First-principles data

free-standing SnO2(110) thin film (rutile, P42/mnm, 6 cation layers), 2×1 lateral cell (43 Å²), no adsorbates, 1 substitutional Ti at Sn sites, dopants in the subsurface cation layer | PBEsol on r2SCAN+rVV10 geometries (remark: the same calculation in r2SCAN+rVV10 missed its lab check) | Ti segregation energy relative to the film centre (negative if favourable) -0.098 eV per Ti
a free-standing (101) film of 6 cation layers cut from tetragonal (P42/nmc) HfO2, indexed on a 3.6 × 3.6 × 5.2 Å cell, with 2 H2O taken up on each face, doped with 1 Ti for Hf per 45 Å² cell, dopants in the outermost cation layer at the face with the lower vacuum level before doping | PBEsol on r2SCAN+rVV10 geometries (remark: the same calculation in r2SCAN+rVV10 missed its lab check; includes the doped film's leaving its phase) | Ti segregation energy relative to the film centre (negative if favourable) -0.432 eV per Ti